formula & symmetry & case & method & remark & result \\
\hline
monoclinic FePtNi & #5 & (1 0 0) surface, slab thickness = 8.5 Å & r²SCAN & - & density of states within about 0.2 eV of the Fermi energy 0.743 states/eV per atom; spin polarization near EF -60.28 %; max. atomic spin moment ms 3.357 μB \\
Rh8Sn & I4/mmm & - & PBEsol & - & density of states within about 0.2 eV of the Fermi energy 1.569 states/eV per atom \\
TaAu & - & (101) film, t_film ≈ 8 Å, surface ∥ parent {221}_cubic, outermost Au → Hg & PBEsol & - & density of states within about 0.2 eV of the Fermi energy 0.733 states/eV per atom \\
orthorhombic ZrCoSi3 & #65 & (1 0 0) surface, slab thickness = 7.6 Å & MGGAC & - & density of states within about 0.2 eV of the Fermi energy 0.617 states/eV per atom \\
Ga4AlN2As3 & R3m & - & HSE06 & - & density of states within about 0.2 eV of the Fermi energy 0.056 states/eV per atom \\
Cu8Sb & - & (110) film, about 11 Å thick, with Mn for the outermost Cu & HSE06 & - & density of states within about 0.2 eV of the Fermi energy 0.325 states/eV per atom; spin polarization near EF -28.66 %; max. atomic spin moment ms 4.260 μB \\
Heusler ScPd2Pb & - & (1 1 0) surface, slab thickness = 7.0 Å & HSE06 & - & density of states within about 0.2 eV of the Fermi energy 0.377 states/eV per atom \\
Zr3SiN & Cmcm & (100) surface, 6.9 Å film & PBEsol & - & density of states within about 0.2 eV of the Fermi energy 0.926 states/eV per atom \\
Pt4Cu5Ge & P-1 & (100) surface, 8.5 Å film & N12 & - & density of states within about 0.2 eV of the Fermi energy 0.370 states/eV per atom \\
rhombohedral PdNi3 & #166 & (11-20) surface, slab thickness = 6.4 Å & r²SCAN & - & density of states within about 0.2 eV of the Fermi energy 1.137 states/eV per atom; spin polarization near EF -75.31 %; max. atomic spin moment ms 0.966 μB \\
AgBi2F8 & C2/m & (110) surface, 3.5 Å film & GAM & - & density of states within about 0.2 eV of the Fermi energy 0.406 states/eV per atom \\
ScZrSnC & P-6m2 & - & r²SCAN & - & density of states within about 0.2 eV of the Fermi energy 0.329 states/eV per atom \\
tetragonal CaNi2Cu4 & #139 & (1 0 1) surface, slab thickness = 11.3 Å & r²SCAN & - & density of states within about 0.2 eV of the Fermi energy 0.508 states/eV per atom \\
orthorhombic In3SbTe2 & #71 & - & SCAN+rVV10 & - & density of states within about 0.2 eV of the Fermi energy 0.287 states/eV per atom \\
orthorhombic Ir2Ni & #71 & (1 1 0) surface, slab thickness = 13.0 Å & PBEsol & - & density of states within about 0.2 eV of the Fermi energy 1.200 states/eV per atom \\
tetragonal FeCo4Ga5 & #123 & - & PBEsol & - & density of states within about 0.2 eV of the Fermi energy 0.580 states/eV per atom; spin polarization near EF -12.28 %; Hill-averaged shear modulus GH 93.61 GPa; E_VRH 243.2 GPa; stiffness matrix element C11 278.3 GPa; stiffness matrix element C12 169.3 GPa \\
Pt2Ag3 & - & (110) film, t_film ≈ 9 Å, surface ∥ parent {210}_cubic, outermost Ag → Au & HSE06 & - & density of states within about 0.2 eV of the Fermi energy 0.376 states/eV per atom \\
GdPtSi & I41md & (110) surface, 4.3 Å film & r²SCAN & - & density of states within about 0.2 eV of the Fermi energy 0.651 states/eV per atom; spin polarization near EF 41.44 %; max. atomic spin moment ms 6.918 μB \\
tetragonal Rh8Pd & #139 & - & WC & - & density of states within about 0.2 eV of the Fermi energy 1.485 states/eV per atom \\
α-USi2 & - & - & BEEF-vdW & - & density of states within about 0.2 eV of the Fermi energy 1.872 states/eV per atom \\
monoclinic Al2Cu & #11 & - & PBEsol & - & density of states within about 0.2 eV of the Fermi energy 0.302 states/eV per atom \\
TaNb6 & I4/mmm & (100) surface, 6.5 Å film & PBEsol & doubtful: the cells may differ in a second way, such as a distortion that only some of them made, so their differences needn't come from the stated change & density of states within about 0.2 eV of the Fermi energy 1.326 states/eV per atom \\
tetragonal Ta2Mo3 & #123 & (1 1 0) surface, slab thickness = 9.0 Å & HSE12s & doubtful & density of states within about 0.2 eV of the Fermi energy 0.579 states/eV per atom \\
tetragonal MgAgBi & #129 & (0 0 1) surface, slab thickness = 13.7 Å & PBEsol & - & density of states within about 0.2 eV of the Fermi energy 0.220 states/eV per atom \\
monoclinic La3Co2Ga3 & #12 & (0 1 0) surface, slab thickness = 8.7 Å & r²SCAN & - & density of states within about 0.2 eV of the Fermi energy 0.717 states/eV per atom \\
Rh2Ge & - & (100) film, about 11 Å thick, with Ir for the outermost Rh & HSEsol & - & density of states within about 0.2 eV of the Fermi energy 0.501 states/eV per atom \\
LaCu2SnSb & - & (110) film, ~9 Å thick ({100} of the parent tetragonal lattice) & PBEsol & - & density of states within about 0.2 eV of the Fermi energy 0.442 states/eV per atom \\
trigonal Mg2Pd3Sn & #164 & (11-20) surface, slab thickness = 11.3 Å & r2SCAN+D3(BJ) & - & density of states within about 0.2 eV of the Fermi energy 0.384 states/eV per atom \\
rhombohedral LaIrNi2 & #160 & (11-20) surface, slab thickness = 6.3 Å & HISS+SOC & - & density of states within about 0.2 eV of the Fermi energy 0.460 states/eV per atom \\
hexagonal CoGa2Al6 & #189 & - & r2SCAN+rVV10 & - & density of states within about 0.2 eV of the Fermi energy 0.243 states/eV per atom \\
PdAu4Ag3 & I4/mmm & (100) surface, 10.1 Å film & r2SCAN+SOC & - & density of states within about 0.2 eV of the Fermi energy 0.258 states/eV per atom \\
hexagonal ZrNb3N4 & #187 & (11-20) surface, slab thickness = 4.5 Å & r2SCAN+D3(BJ)-ATM+SOC & - & density of states within about 0.2 eV of the Fermi energy 0.677 states/eV per atom \\